compound  symmetry  case  theory  remark  result
SrPb2O2I2  C2/m  +3% biaxial strain in the (001) plane  rVV10  without LO-TO splitting  highest zone-center phonon 378 cm⁻¹
InPtZnZr  F-43m  -  MS2  -  density of states within about 0.2 eV of the Fermi level 0.401 states/eV per atom; mean Fermi velocity 5.715 10⁵ m/s
F6HgSn  R-3  -  HSE06 hybrid DFT  -  volume 17 Å³ per atom
SSe2Y2  Immm  (100)-plane biaxial strain: -1.5%  r2SCAN meta-GGA  -  energy relative to the unstrained cell 5.296 meV/atom; mean in-plane stress, positive in tension -2.042 GPa
SSeZr  P2_1/m  -  HSE06+D3  without LO-TO splitting  highest zone-center phonon 321 cm⁻¹
Al2AuY  Cmcm  -  r2SCAN meta-GGA  -  formation energy -0.7 eV per atom
LiLuPdSn  F-43m  -  DFT (PBEsol)  -  electron effective mass 0.53 electron masses
AsNb4O16Sb3  P1  -  HSE06 hybrid DFT  without LO-TO splitting  highest zone-center phonon 942 cm⁻¹